Calculated properties

formula & symmetry & case & method & remark & defect formation energy [eV] \\
\hline
Al$_2$TeSe$_4$ & I4/m, #87 & neutral Al monovacancy, supercell size: 28 atoms, reference: pure elements & optB88-vdW & doubtful & 4.3 \\
Co$_7$Zr$_4$Ge$_3$Si$_3$ & R3m, #160 & neutral Co monovacancy (6-fold site), supercell size: 34 atoms, reference: pure elements & PET-OMat-S (machine-learned potential) & - & 2.2 \\